Calculated properties

Q: What does DFT (PBEsol) give for hexagonal AuZn₂Al₆ (P6̄2m)?
A: The lowest zone-center optical phonon frequency (negative if imaginary) is 81.86 cm^-1, the 300 K lattice-scattering resistivity in the basal plane is 13.64 micro-ohm cm, the phonon resistivity ρ_ph parallel to c at T = 300 K is 7.874 micro-ohm cm, the λ_e-ph is 0.477 and the electronic mean free path at T = 300 K is 10.92 nm.

Q: What does r2SCAN meta-GGA give for cubic Ta₂NbIr (Fm3̄m)?
A: The λ_e-ph is 0.161 and the electronic mean free path at T = 300 K is 20.07 nm.

Task: estimate the SevenNet-0 (machine-learned potential) result for Ta2NbRu6Pt3 (C2/m).
Answer: lowest zone-center optical phonon frequency (negative if imaginary) 53.24 cm^-1

Task: estimate the r²SCAN+D3(BJ) result for P2Se3 (P-3m1) (remark: doubtful: the gap is so narrow that the bands may be inverted).
Answer: electron effective mass 0.10 m₀

Task: estimate the r2SCAN meta-GGA result for TaVIr2O8 (Immm) (+1% biaxial strain in the (001) plane).
Answer: lowest zone-center optical phonon frequency (negative if imaginary) 69.51 cm^-1

Q: What does OFR2 give for tetragonal CaRuIrAs₂ (I4̄m2)?
A: The N(E) within ~0.2 eV of E_F is 0.373 states/eV per atom.

Task: estimate the DFT (PBEsol) result for trigonal TiW₂ (P3̄m1).
Answer: formation energy from the elements -0.08 eV/atom

Q: What does DFT-LDA give for trigonal Y₃AsBi₂ (P3̄m1)?
A: The N(E) within ~0.2 eV of E_F is 0.182 states/eV per atom.

Q: What does DD-r²SCANH give for t-ZrO₂?
A: The calculated E_g is 6.38 eV.
When ZrO2 (P42/nmc) is measured, the band gap is 5.8 eV (tetragonal).

Task: estimate the r2SCAN meta-GGA result for TiNi2Al (P4/mmm).
Answer: mean atomic volume 12.7 Å^3/atom

Q: What does WC give for Sr4NiPtZn2N2 (I4/mmm)?
A: The mean atomic volume is 20.7 Å^3/atom.

Task: estimate the rVV10 result for 3R-NbS₂ (strained +3% in shear between [112̄0] and [0001]).
Answer: N(E) within ~0.2 eV of E_F 0.994 states/eV per atom, ⟨v_F⟩ 2.073 10⁵ m/s, ΔE vs. the undeformed cell 0.499 meV atom⁻¹ and shear component of the stress tensor 0.266 GPa

Q: What does DFT (PBEsol) give for orthorhombic TiIrCu (Cmcm)?
A: The distance from Cu to its farthest first-shell neighbor is 3.227 Å.

Task: estimate the MACE-MPA-0+D3(BJ) (machine-learned potential) result for monoclinic PbCl₄ (C2/c) (at p = 1.5 GPa) (remark: without LO-TO splitting).
Answer: highest optical phonon frequency at Γ 316 cm^-1

Task: estimate the PBEsol+D3(BJ)-ATM result for AuAgCl6 (R-3) (-1% biaxial strain in the (0001) plane).
Answer: lowest zone-center optical phonon frequency (negative if imaginary) 58.73 cm^-1

Task: estimate the PET-OMAD-S (machine-learned potential) result for tetragonal Ag₂CuSbTe₄ (I4̄2m) ([100] axis strained uniaxially by +2%) (remark: without LO-TO splitting).
Answer: highest optical phonon frequency at Γ 174 cm^-1

Q: What does PET-OMat-S (machine-learned potential) give for monoclinic La₆AsP₃Se₂ (C2) (+0.8% equibiaxial strain in (100))?
A: The ΔE vs. the undeformed cell is 1.125 meV atom⁻¹ and the ⟨σ_∥⟩ (tension positive) is 0.795 GPa.

Task: estimate the PBEsol+DMFT result for AlNi3Pt4 (I4/mmm).
Answer: calculated E_g 0.00 eV

Q: What does r2SCAN meta-GGA give for orthorhombic Mg₅S₃SeTe (Imm2) (strained +6.75% in shear between [100] and [010]) (remark: without LO-TO splitting)?
A: The highest optical phonon frequency at Γ is 381 cm^-1.

Q: What does HSE12s give for tetragonal MgCuAl (I4mm) (keeping the MgZnAl lattice)?
A: The calculated E_g is 0.00 eV.

Task: estimate the HSE06 hybrid DFT result for tetragonal CdZn₄Se₅ (I4̄m2).
Answer: crystallographic density D_x 5.266 g/cm3, average distance from each atom to its closest neighbor 2.491 Å, a-axis length 4.082 Å, c lattice constant 29.10 Å and mean distance d_avg of the 4 nearest atoms from the Cd site 2.634 Å

Q: What does HSE12s give for fluorite-type PtAl₂?
A: The calculated E_g is 0.00 eV.
When it is measured, the band gap is 0 eV (a metal, no gap).

Task: estimate the r2SCAN meta-GGA result for Cs2AuCl (R3m).
Answer: mean atomic volume 45.1 Å^3/atom

Task: estimate the HSE06 hybrid DFT result for cubic Ba₂ZrPbO₆ (Fm3̄m) ([111] axis strained uniaxially by -1%).
Answer: calculated direct band gap 3.944 eV

Task: estimate the MACE-MPA-0 (machine-learned potential) result for monoclinic Y₄GaSi₃ (Cm).
Answer: bulk elastic modulus 75 GPa

Q: What does r²SCAN+rVV10 give for tetragonal Ti₂PdPtZn₂In₂ (P4̄m2)?
A: The N(E) within ~0.2 eV of E_F is 0.451 states/eV per atom.

Task: estimate the r2SCAN meta-GGA result for orthorhombic Cs₂CaICl₃ (Immm).
Answer: mean atomic volume 41.3 Å^3/atom

Q: What does GW (G₀W₀@HSE06) give for monoclinic In₅P₃AsSb (Cm) (+0.75% equibiaxial strain in (001))?
A: The calculated direct band gap is 0.761 eV.

Q: What does DFT (PBEsol) give for orthorhombic Hf₂WN₃ (Immm)?
A: The formation energy from the elements is -1.27 eV/atom.

Task: estimate the r2SCAN meta-GGA result for LiRhF4 (Cmmm) (+2.4% uniaxial strain along [010], other dimensions held) (remark: without LO-TO splitting).
Answer: highest optical phonon frequency at Γ 569 cm^-1

Q: What does DFT (PBEsol) give for Ca2AuAl7 (P-4m2) (remark: doubtful)?
A: The N(E) within ~0.2 eV of E_F is 0.193 states/eV per atom.

Task: estimate the r²SCAN+D3(BJ) result for trigonal HfMoS₃Te (P3m1) (at p = 4 GPa) (remark: without LO-TO splitting).
Answer: highest optical phonon frequency at Γ 449 cm^-1